DFT results

PBEsol on r²SCAN geometries gives the Si primary knock-on atom (PKA) in Si₂N₂O (sinoite structure, axes c < b < a, bonded to 3 N and 1 O, 200-atom cell at 0 K, kicked along [0.15 0.22 -1], 48° from pointing at a bonded neighbour, on a line that passes 0.8 Å from the N atom 3.1 Å ahead, one trajectory after a recoil of 61.6 eV) (remark: not checked against measurements) a highest potential energy of any trajectory frame, referenced to the ideal crystal of 45.24 eV.
r²SCAN molecular dynamics gives the W primary knock-on atom (PKA) in WS₂ (2H polytype, bonded to 6 S, 150-atom cell at 0 K, at r2SCAN+rVV10's lattice, kicked along [-1 0.5 0.5 0.29], 24° from pointing at a bonded neighbour, on a line that passes 1.0 Å from the S atom 2.2 Å ahead, one trajectory after a recoil of 20.6 eV) an excess potential energy over the defect-free crystal at t = 10.19 fs of 2.88 eV, an excess potential energy over the defect-free crystal at t = 12.81 fs of 4.15 eV, an excess potential energy over the defect-free crystal at t = 18.51 fs of 5.98 eV, an excess potential energy over the defect-free crystal at t = 28.21 fs of 7.32 eV, an excess potential energy over the defect-free crystal at t = 41.76 fs of 10.55 eV and an excess potential energy over the defect-free crystal at t = 64.7 fs of 12.56 eV.